DFT results

HfTi3Sn8 (P422) was studied in PBEsol (remark: doubtful: the cell and its end members may not have kept one structure), where its energy of mixing from HfSn2 and TiSn2 in the I4/mcm structure equals 2.636 meV/atom.
ordered Hf0.5Ti0.5Sn2 (I422, tetragonal) was studied in PET-OMat-S (machine-learned potential) (remark: doubtful: the cell and its end members may not have kept one structure), where its energy of mixing from HfSn2 and TiSn2 in the I4/mcm structure equals 10.73 meV/atom.